Simulation summary

[r2SCAN, for the best-conducting or the mean polarisation] rutile TaO₂: energy of the first plasmon for the polarisation of highest conductivity or averaged over polarisations = 3.40 eV
[r2SCAN] NH4Na2I3 (Imm2): computed E_gap = 4.18 eV
[r2SCAN+rVV10] tetragonal Sr₂H₂IBr (P4mm): frequency of the lowest Γ-point optical mode = 74 cm⁻¹, highest zone-centre phonon wavenumber with the longitudinal-optical (LO) correction = 1024 cm⁻¹, mean polar phonon frequency = 109 cm⁻¹
[a calculation of effective masses (r2SCAN on HSE06's structure, without spin-orbit coupling)] orthorhombic NaCa₃Ag₂Sb₃ (Amm2): lowest hole effective mass in any crystal direction = 0.09 m₀, hole effective mass in the heaviest direction = 0.77 m₀, energy separation between the highest and second-highest valence bands at the VBM k-point = 0.31 eV, minimum CB to CB+1 separation ΔE_min around the CBM = 0.45 eV, smallest energy separation to the next band among states near the valence band maximum = 0.25 eV, larger of the average electron and hole effective masses in r2SCAN = 0.24 m₀
[r2SCAN] rhombohedral K₃Na₃H₂Te₂ (R3̄m): conduction-band density of states effective mass = 0.77 m₀, minimum directional electron effective mass = 0.43 m₀, m*_e along the heaviest axis = 0.63 m₀, CB to CB+1 separation ΔE at the CBM k-point = 0.00 eV, valence-band DOS effective mass = 3.15 m₀, lowest hole effective mass in any crystal direction = 1.45 m₀
[r2SCAN] trigonal LuMgAlC₂ (P3m1): hole effective mass in the heaviest direction = 1.18 m₀, valence-band DOS effective mass = 1.08 m₀, energy separation between the highest and second-highest valence bands at the VBM k-point = 0.11 eV, smallest energy separation to the next band among states near the valence band maximum = 0.02 eV, limited conduction-band density-of-states mass = 1.57 m₀
[PBEsol] tetragonal BaPdH₂ (I4/mcm): formation energy = -0.56 eV per atom
[r2SCAN+rVV10] hexagonal Rh₃InPb₂ (P6/mmm): intraband plasma frequency maximised over crystal directions = 6.97 eV, plasma frequency anisotropy (ω_p,max − ω_p,min) = 4.26 eV
[r2SCAN] MgZn2-type KPb₂: intrinsic resistivity at 300 K = 51.0 μΩ-cm
[PBEsol, quasi-harmonic to first order] tetragonal CaIrSi₃ (I4mm): direction-averaged linear CTE at 300 K from PBEsol = 9.6 10⁻⁶/K, PBEsol mean coefficient of linear thermal expansion (CLTE) between 300 and 1000 K = 10.5 10⁻⁶/K, average Grüneisen parameter at 300 K (PBEsol) = 1.52
[PBEsol, at 300 K with vibrations] orthorhombic AcPd₅P₃ (Cmcm): finite-temperature volume V at 300 K (DFT-PBEsol, vibrations included) = 16.97 Å3/atom
[PBEsol] LiScPt2 (Fm-3m): ρ = 12.09 g/cm3, total DOS at the Fermi energy = 0.41 per eV per atom